DFT results

monoclinic HfO2 (P21/c), Sn on Hf's site next to a vacancy of O; HSE06; total spin moment for q = +2 0 μB; total spin moment for q = 0 0 μB; total spin moment for q = -1 1 μB; total spin moment for q = -2 0 μB